DFT results

| compound | space group | method | static dielectric constant κ |
|---|---|---|---|
| NaAlH4 | Cmcm, no. 63 | r2SCAN | 6 |
| ordered CsK0.5Rb0.5Te | P-4m2, no. 115 | r2SCAN+D3(BJ)-ATM | 6 |
| MgCdHgS3 | Imm2, no. 44 | r2SCAN | 11 |
| Ag2CaPbBr6 | R3 | r2SCAN | 11 |